r²SCAN-L run on orthorhombic CaO4Sc2 in Pnma, element: O finished: mean shielding of ¹⁷O = -132 ppm, spread of ¹⁷O's shielding between its sites = 47 ppm